Simulation summary

Calculations on the reaction O-H* + Ru(EtCp)2 → O-Ru(EtCp)* + EtCpH (Ru(EtCp)2 = bis(ethylcyclopentadienyl)ruthenium) at a full inhibitor layer of butyl(dimethylamino)dimethylsilane (bound by SiMe2(nBu)(NMe2) + H* → SiC6H15* + C2H7N; 0.7 per nm²) on SiOCH model surface of methylated a-SiO2 (2.8 Si-CH3/nm², 1.4 OH/nm²) (1.45 nm² cell) with r²SCAN+rVV10 (remark: not checked against measurements; one patch of a glass that a learned potential made; the slab may have a lower form) yield a transition-state energy relative to the separated reactants of 2.02 eV, an activation barrier from the adsorbed state of 2.72 eV, an increase in TS energy caused by the inhibitor, relative to the uninhibited surface, each at its best site of 0.84 eV, a final-state energy with products adsorbed, relative to reactants at infinite separation of 1.15 eV and an energy of the separated products relative to the separated reactants of 2.79 eV.